Calculated properties

Crystal	Case	Method	Result
an isolated pair of neutral O and Rh atoms	lowest electronic state found, spin-unrestricted	scalar-relativistic r²SCAN	⟨S²⟩(R = 0.15 Å) 3.77; ⟨S²⟩(R = 0.2 Å) 3.75; ⟨S²⟩(R = 0.25 Å) 3.75; ⟨S²⟩(R = 0.3 Å) 3.75; ⟨S²⟩(R = 0.35 Å) 3.75; ⟨S²⟩(R = 0.4 Å) 3.76
isolated neutral K–Te atom pair	lowest state identified, spin-unrestricted SCF	scalar-relativistic r²SCAN	⟨S²⟩(R = 2 Å) 0.75; ⟨S²⟩(R = 2.2 Å) 0.76; ⟨S²⟩(R = 2.4 Å) 0.76; ⟨S²⟩(R = 2.6 Å) 0.76